Calculated properties

HSE06 run on monoclinic Pm₂Si₂O₇ [P2₁/c, No. 14] (remark: 4f levels left out) finished: computed E_gap = 6.95 eV
r²SCANh run on K2CdSnTeSeS2 [P1] finished: computed E_gap = 2.93 eV
HSE06 run on rhombohedral HfCdN₂ [R3̄m, No. 166] finished: computed E_gap = 2.80 eV
HSE06 run on trigonal W₂AlTlO₈ [P3̄m1, No. 164] finished: computed E_gap = 5.86 eV